First-principles data

[LC-ωPBE-D3(BJ)/SMD//B3LYP-D4 with no outer waters] the aqueous equilibrium [SiO(OH)3]⁻ + H4SiO4 ⇌ [Si(H2SiO4)(OH)3]⁻ + H2O, ligand, in any protonation state: silicate (remark: not checked against measurements, and ωB97M-V/SMD's mean absolute error on binding constants is 8.1 log units): log10 equilibrium constant (25 °C) = 3.4
[r2SCAN+rVV10] phenol adsorbed on hydroxylated anatase TiO2(001), with 4.7 terminal OH per nm², not dissociated, surface concentration 0.78E14 cm-2 (remark: not checked against measurements; the real surface's reconstruction is left out): adsorption energy (negative if bound) = -0.96 eV
[LDA on r2SCAN+rVV10 geometries] wurtzite AlN with C replacing N at the 180° domain wall on (10-10), IDB* boundary (zigzag), defect carrying charge -1, sheet density of one defect per 93 Å², wall translated with a flat profile (remark: not checked against measurements; uncorrected for its images' field, which can attract the wall): Eb (wall step through the defect, easier direction) = 2.801 eV, activation energy of the single wall step that crosses the defect, taken in the harder direction = 2.887 eV, highest overall energy barrier for domain-wall motion past the defect in the easier direction = 3.035 eV, overall barrier to wall passage through the defect, higher-barrier direction = 3.055 eV
[DFT (LDA)] O-deficient, Co-doped monoclinic ZrO2 (P21/c), 3.12% of cation sites holding Co and 1.56% of O sites empty for charge neutrality, fully relaxed, single Zr31CoO63 SQS (remark: the gap is narrow, which makes responses unsure): direction-averaged clamped-strain static permittivity = 19.3, smallest principal value of εr^S (static) = 15.9, intermediate principal static dielectric constant (strain-clamped) = 20.2, maximum principal value of the clamped static dielectric tensor (constant strain) = 21.7
[B2GP-PLYP-D3(BJ)//ωB97X-D3(BJ)] gas-phase dissociative electron attachment e⁻ + Hdmap → (CH3)2NCH2CHCH3⁻ + OH, parent molecule: 1-dimethylamino-2-propanol (remark: not checked against measurements): reaction threshold energy from thermochemistry at 0 K = 4.02 eV
[r2SCAN+rVV10] (2,4-dimethylpentadienyl)(ethylcyclopentadienyl)ruthenium adsorbed on bare Cu2O(111), not dissociated, surface concentration 0.81E14 cm-2 (remark: the surface is metastable, as it has a lower form): q_ads (Bader, net) = 0.17 e, vacuum level shift ΔE_vac due to adsorption = -1.73 eV
[r2SCAN+rVV10] free-standing (101) slab of tetragonal (P42/nmc) HfO2 with 6 cation layers, indices referred to a 3.6 × 3.6 × 5.2 Å cell, clean surfaces, 1 Ba substituting for Hf and 1 O vacancy per 45 Å² surface cell, dopants in the second cation layer from the surface (remark: this method missed its lab check; the doped film is only metastable; includes the doped film's leaving its phase with the dopants in the middle): segregation energy from the film's middle (negative if favorable) = -0.047 eV per Ba
[r2SCAN+rVV10] amorphous SiOₓ with x = 1.5 (modelled as Si44O66), one H2O molecule, at one cell's bottleneck, in a ring of 8 Si and 6 O atoms, centred 2.11 Å from the nearest atom of the undisturbed glass, closest contact H to O 1.64 Å, at the transition state (remark: the glass is a bond-switching model): guest harm. vib. freq. (7th highest, glass fixed) = 340 1/cm, guest harm. vib. freq. (8th highest, glass fixed) = 320 1/cm
[DFT-HSE06] ordered Hf0.5Zr0.5O2 [Pc], Fe_Hf center, polar orthorhombic phase, Hf and Zr in alternate (001) planes, charge -1, spin 5/2, about C1 symmetry, nucleus: Zr with 7 O at 2.02 to 2.29 Å, 3.59 Å from the atom with the most spin (remark: hardly checked against measurements for such a metal; the isotropic part is numerically unsure by about 3 MHz; the isotropic part lacks core polarization): A(⁹¹Zr) principal value (smallest in magnitude) = -0.93 MHz, intermediate-magnitude principal value of the ⁹¹Zr hyperfine tensor = -1.26 MHz, largest-magnitude principal value of the ⁹¹Zr hyperfine tensor = -1.98 MHz
[r2SCAN-D4//ωB97X-D3(BJ)] gas-phase dissociative ionization e⁻ + SiF(OMe)3 → SiF(OMe)2⁺ + OCH3 + 2 e⁻ (remark: not checked against measurements): reaction threshold energy from thermochemistry at 0 K = 11.99 eV
[DD-r2SCAN] monoclinic HfO2 [P21/c], C on O's site, on the O site with 4 Hf neighbours at a mean 2.20 Å, net spin 0 μB at charge 0 and 1 μB at charge -1 (remark: one charge is never the lowest (negative U); a lower electronic state was found; other motions may carry the capture; one vibration describes it poorly; the host also self-traps holes; from an extrapolated curve; such barriers missed their lab check, and real ones can be far lower): ΔEb for h⁺ capture (Marcus), initial charge state -1 = 0.01 eV
[DFT-HSE06] SiO2 on 4H-SiC(0001) and (000-1) (model 4), O atom (bonded to 1 H at 1.01 Å and 2 Si at 1.76 to 1.77 Å; 3.2 Å from the defect's centre; 0.9 Å into the amorphous SiO2 from the interface at the Si face (0001) of 4H-SiC) at a regular C-C bond (charge +2; 1.2 Å into the 4H-SiC from the interface at the Si face (0001) of 4H-SiC) in a stack (remark: one small model of the interface; a bond of the stack has broken): net charge on O from ground-state IAO population analysis = -0.75 e